When the reaction Ru(C2H5)Cp(CO)2* + O* → Ru(C2H5)(CO)2* + cyclo[CH(O)CHCHCHCH]* on Ru(10-15) is calculated with rev-vdW-DF2 (remark: this method puts whole depositions too far uphill), the ΔE_r (each adsorbed species calculated separately) is -0.48 eV. When the reaction Zr(NMe2)4 → C8H23N4Zr* + H* (by C-H scission; Zr(NMe2)4 = tetrakis(dimethylamido)zirconium) at a full inhibitor layer of acetylacetone (enol) (bound by Hacac → C5H7O2* + ½ H2; 2.7 per nm²) on clean (110) facet of W (1.48 nm² of surface per supercell) is calculated with optB88-vdW//r²SCAN+rVV10 (remark: not checked against measurements; a product has no bond to the surface, and might desorb), the adsorbed-product state energy with respect to the isolated reactants is 0.27 eV. We ran rev-vdW-DF2 on RuH(PF3)3* → Ru(PF3)3* + H* on the Al-terminated RuAl(100) surface (remark: this method puts whole depositions too far uphill) and found that its ΔE_r (each adsorbed species calculated separately) is -0.51 eV. When the reaction Ru(C6H6)(chd) → Ru(C6H6)* + chd* (Ru(C6H6)(chd) = (benzene)(1,3-cyclohexadiene)ruthenium) on clean (110) facet of Mo (1.12 nm² of surface per supercell) is calculated with RPBE//r²SCAN+rVV10 (remark: not checked against measurements), the adsorbed-product state energy with respect to the isolated reactants is -2.17 eV. We ran optB88-vdW//rev-vdW-DF2 on the reaction W((CH3)3CN)(N(CH3)2)* → W(N(CH3)2)* + (CH3)3CN* on Si-terminated tetragonal WSi2(112) (remark: this method puts whole depositions too far uphill) and found that its ΔE_r (each adsorbed species calculated separately) is 0.28 eV. We ran r²SCAN on r²SCAN+rVV10 geometries on the reaction Si-H + CH3OH → Si-OCH3 + H2 of one molecule with one Si-H bond in hydrogenated amorphous silicon carbonitride (SiCN:H) with 39% H (modelled as Si36N22C28H54) (lowest found in a search over such bonds) (remark: the same calculation in r2SCAN+rVV10 missed its lab check on reaction energies; the glass is a bond-switching model) and found that its net reaction energy (zero at infinitely separated molecule and glass, byproduct evolved as free gas, exothermic negative) is -1.03 eV. We ran optB88-vdW//rev-vdW-DF2 on the surface reaction CH3N(C)CH2* + O* ⟶ CH3N(C)CH* + OH* on the Ni(111) slab (remark: not checked against measurements) and found that its ΔE_r (each adsorbed species calculated separately) is 0.38 eV. When the reaction Al(C2H5)2(acac)* → Al(C2H5)2* + acac* on Al/Ir-terminated IrAl(110) (acac: acetylacetonate) is calculated with rev-vdW-DF2 (remark: this method puts whole depositions too far uphill; a bond is so stretched that an adsorbate may be little more than its pieces), the ΔE_r (each adsorbed species calculated separately) is 0.47 eV. When RuF2* + H* → RuF* + HF* on Ru/Si-terminated CsCl-type RuSi(110) is calculated with optB88-vdW//rev-vdW-DF2 (remark: this method puts whole depositions too far uphill), the ΔE_r (each adsorbed species calculated separately) is 0.10 eV. We ran rev-vdW-DF2 on *CH2N → *HCN + *H on t-MoSi2(112) (tetragonal phase, Si-terminated) (remark: not checked against measurements; the surface itself rearranges) and found that its ΔE_r (each adsorbed species calculated separately) is 0.04 eV. We ran rev-vdW-DF2 on the surface reaction SiI2N(C(CH3)(NCH(CH3)2))(CH(CH3)2)(ads) → SiIN(C(CH3)(NCH(CH3)2))(CH(CH3)2)(ads) + I(ads) on CoSi2(111) (Si termination) (remark: not checked against measurements) and found that its ΔE_r (each adsorbed species calculated separately) is -0.61 eV. When the reaction O-H* + HfCp(NMe2)3 → O-Hf(C5H5)(NMe2)2* + HNMe2 (HfCp(NMe2)3 = (cyclopentadienyl)tris(dimethylamido)hafnium) at a full inhibitor layer of 3-hexyne (bound by hexyne + H* → C6H11*; 2.5 per nm²), less one molecule per cell, on amorphous HfO2 with 6.7×10¹⁴ OH/cm² (1.19 nm² of surface per supercell) is calculated with rev-vdW-DF2//r²SCAN+rVV10 (remark: not checked against measurements; includes a rearrangement of the surface; one patch of a glass that a learned potential made), the reaction energy from the separated reactants to the separated products is -1.24 eV. We ran optB88-vdW//r²SCAN+rVV10 on the reaction OH* + EtOH → OEt* + H2O (EtOH = ethanol) on wurtzite-type CoO(0001) surface with a bridging OH coverage of 5.7 nm⁻² (model of the native oxide of Co) (1.40 nm² of surface per supercell) (remark: not checked against measurements; this method nearly closes the oxide's gap) and found that its adsorbed-product state energy with respect to the isolated reactants is -1.36 eV, its reaction energy from the separated reactants to the separated products is 0.07 eV, its overall reaction energy, separated reactants to separated products (annealed surface) is -0.21 eV and its desorption energy of the gaseous by-product is 1.43 eV. When the etch step (*Ge)2SiCl2 + HCl(g) → (*Ge)SiCl3 + *GeH (HCl breaking the Si-Ge back bond; once the site has reacted with 1 HCl) on (2×1) Si0.5Ge0.5(100) with one chlorine atom chemisorbed on each atom of the surface dimers (cleavage of the 2.41 Å bond of the Si initially coordinated by Cl at 2.05 and 2.07 Å and Ge at 2.40 and 2.41 Å, cell area 1.22 nm²) is calculated with RPBE//r²SCAN+rVV10 (remark: not checked against measurements; includes the strain of a crowded layer; one random arrangement of the alloy; other bonds change too), the reaction energy from separated reactants to product is 1.01 eV. We ran optB88-vdW//rev-vdW-DF2 on dissociation of adsorbed Rh(PF3) into Rh* and PF3* on Rh(211) (remark: this method puts whole depositions too far uphill) and found that its ΔE_r (each adsorbed species calculated separately) is -0.06 eV. When the reaction AlH(CH3)2* + CuI* → AlH(CH3)2I* + Cu* on Al-terminated θ-CuAl2(001) is calculated with rev-vdW-DF2 (remark: this method puts whole depositions too far uphill; the surface itself rearranges), the ΔE_r (each adsorbed species calculated separately) is 0.25 eV. When the reaction Nb(CH3NCH2)(N(CH3)2)4* → Nb(N(CH3)2)4* + CH3NCH2* on Si-terminated NbSi2(10-12) is calculated with r²SCAN+rVV10//rev-vdW-DF2 (remark: this method puts whole depositions too far uphill), the ΔE_r (each adsorbed species calculated separately) is -1.33 eV. We ran rev-vdW-DF2 on the surface reaction CCHCH2CHCCH2CH2CO* + O* ⟶ CCHCH2CHCCHCH2CO* + OH* on the Ir(111) slab (remark: not checked against measurements) and found that its ΔE_r (each adsorbed species calculated separately) is 0.21 eV. We ran rev-vdW-DF2//r²SCAN+rVV10 on the etch step (*Si)3SiF + H(g) → (*Si)2SiHF + *Si• (H• breaking the Si-Si back bond) on Si(111) capped by a monolayer of F, one on each topmost Si (periodic surface cell, 1.15 nm² in area) (remark: not checked against measurements; its electronic state is in doubt) and found that its reaction energy from the separated reactants to the product is -1.10 eV. We ran r²SCAN+rVV10//rev-vdW-DF2 on the reaction CH2NH* → CH2N* + H* on Si-terminated C49-TiSi2(021) (axes a < c < b) (remark: not checked against measurements; the surface itself rearranges) and found that its ΔE_r (each adsorbed species calculated separately) is -0.22 eV. When the reaction Si-H + H2O → Si-OH + H2 of one molecule with one Si-H bond in Si44N62H26 supercell representing amorphous SiN:H with 20 at% H (mean value for 3 representative bonds) is calculated with rev-vdW-DF2 on r²SCAN+rVV10 geometries (remark: the same calculation in r2SCAN+rVV10 missed its lab check on reaction energies; the glass is a bond-switching model), the net reaction energy (zero at infinitely separated molecule and glass, byproduct evolved as free gas, exothermic negative) is -1.01 eV. When the reaction of adsorbed H2 with adsorbed I to give adsorbed HI and adsorbed H on the (100) surface of TiN terminated by both N and Ti is calculated with optB88-vdW//rev-vdW-DF2 (remark: not checked against measurements), the ΔE_r (each adsorbed species calculated separately) is 1.86 eV. When the etch step (*Ge)(*GeH)GeF2 + F2(g) → (*Ge)GeF3 + *GeHF (F2 breaking the Ge-Ge chain bond; once the site has reacted with 1 HF) on H-Ge(110) surface with each top Ge atom singly terminated (simulation box with 1.36 nm² in-plane area) is calculated with HSE06-D3(BJ)//r²SCAN+rVV10 with a ωB97M-V cluster correction (remark: not checked against measurements), the reaction energy from separated reactants to product is -5.99 eV. We ran r²SCAN+rVV10//rev-vdW-DF2 on the surface reaction Ni(TMEDA)Cl2(ads) + AlI3(ads) → Ni(TMEDA)Cl(ads) + AlClI3(ads) on NiAl(110) with Al/Ni termination (tmeda: tetramethylethylenediamine) (remark: this method puts whole depositions too far uphill; an adsorbate has partly split) and found that its ΔE_r (each adsorbed species calculated separately) is -1.30 eV.